Computed values

monoclinic V2W2Mo3 in C2/m, No. 12, -2.25% biaxial strain in the (001) plane
functional: PBEsol
volume per atom: 14 Å³ per atom